First-principles data

Within ωB97X-D3(BJ), gaseous GeH2FCl (name: chlorofluorogermane) is found to have a θ(H–Ge–H) of 117 deg.